Simulation summary

We ran G0W0@r²SCAN on triclinic TiNbSbO6 [P-1, no. 2] (start: r²SCAN) and found that its minimum direct G0W0 band gap (r2SCAN starting point) is 3.95 eV and its minimum direct gap minus fundamental gap from G0W0 on top of r2SCAN is 0.00 eV.
When orthorhombic KPbVO4 [Pnma, no. 62] is calculated with r²SCAN, harmonic, the lowest Γ-point optical phonon frequency (r2SCAN, negative if imaginary) is -24 1/cm, the r2SCAN frequency of the highest-lying Γ phonon before the LO-TO correction is 899 1/cm, the DFT (r2SCAN) frequency of the lowest-lying period-doubling lattice mode (imaginary taken as negative) is -22 1/cm, the max. imag. phonon freq. (r2SCAN, listed as negative, 0 if none) is -24 1/cm and the phonon cutoff frequency from r2SCAN is 918 1/cm.